A (001) slab of Ag2Pt (Cmcm, no. 63) (slab: large) was studied in r²SCAN, where its adsorption energy of O by r2SCAN equals 1.25 eV, its adsorption energy of OH by r2SCAN equals 0.58 eV and its adsorption energy of O less that of OH by r2SCAN equals 0.67 eV. Within r²SCAN, a (0001) slab of Bi4Hg2Pd2Pt5Te2 (R-3m, no. 166) is found to have an adsorption energy of O by r2SCAN of 1.99 eV, an adsorption energy of OOH by r2SCAN of 3.86 eV and an adsorption energy of O less that of OOH by r2SCAN of -1.87 eV. Within r²SCAN, a (111) slab of AlCo7 (Fm-3m, no. 225) is found to have an adsorption energy of O by r2SCAN of -0.66 eV. Within r²SCAN, a (001) slab of Pd4TiZn3 (P2_1/m, no. 11) (slab: large) is found to have an adsorption energy of O by r2SCAN of 0.67 eV, an adsorption energy of CO by r2SCAN of -0.96 eV and an adsorption energy of O less that of CO by r2SCAN of 1.63 eV. Within r²SCAN, a (001) slab of Ir4Mn5PdRh (P4/nmm, no. 129) is found to have an adsorption energy of O by r2SCAN of 1.37 eV, an adsorption energy of N by r2SCAN of 0.61 eV and an adsorption energy of N less that of O by r2SCAN of -0.75 eV. A (0001) slab of CoPt (P6_3/mmc, no. 194) (slab: large) was studied in r²SCAN, where its adsorption energy of O by r2SCAN equals 1.41 eV. Within r²SCAN, a (100) slab of PdSb2 (palladium diantimonide) (Pa-3, no. 205) (slab: large) is found to have an adsorption energy of O by r2SCAN of 1.02 eV, an adsorption energy of CO by r2SCAN of -0.44 eV and an adsorption energy of O less that of CO by r2SCAN of 1.45 eV. A (0001) slab of Au6Ni11Si (P-3, no. 147) (slab: large) was studied in r²SCAN, where its adsorption energy of O by r2SCAN equals 2.67 eV, its adsorption energy of OOH by r2SCAN equals 4.43 eV and its adsorption energy of O less that of OOH by r2SCAN equals -1.76 eV. Within r²SCAN, a (110) slab of body-centered cubic wolfram is found to have an adsorption energy of O by r2SCAN of -1.86 eV. Within r²SCAN, a (001) slab of Pd2Ti (I4/mmm, no. 139) (slab: large) is found to have an adsorption energy of O by r2SCAN of -1.12 eV, an adsorption energy of CO by r2SCAN of -1.39 eV and an adsorption energy of O less that of CO by r2SCAN of 0.27 eV. Within r²SCAN, the (100) surface of Ni3S4 (Fd-3m) is found to have an adsorption energy of O by r2SCAN of 1.51 eV, an adsorption energy of OOH by r2SCAN of 4.27 eV and an adsorption energy of O less that of OOH by r2SCAN of -2.76 eV. GaGeMo (P6_122, no. 178) was studied in r²SCAN (remark: −0.85 eV on another face), where its adsorption energy of O by r2SCAN equals -1.15 eV. A (0001) slab of ordered Co3Ge0.5Si0.5 (P-3m1, no. 164) (slab: large) was studied in r²SCAN, where its adsorption energy of O by r2SCAN equals -0.07 eV. The (001) surface of Sc3ON2 (Immm) was studied in r²SCAN, where its adsorption energy of O by r2SCAN equals -1.02 eV. A (001) slab of Au3Pd2Pt4 (C2/m, no. 12) (slab: large) was studied in r²SCAN, where its adsorption energy of O by r2SCAN equals 2.57 eV, its adsorption energy of OOH by r2SCAN equals 4.12 eV and its adsorption energy of O less that of OOH by r2SCAN equals -1.56 eV. A (001) slab of Cr2FeLiMgO8V (C2/m, no. 12) was studied in r²SCAN, where its adsorption energy of O by r2SCAN equals 0.72 eV, its adsorption energy of CO by r2SCAN equals -1.58 eV and its adsorption energy of O less that of CO by r2SCAN equals 2.30 eV.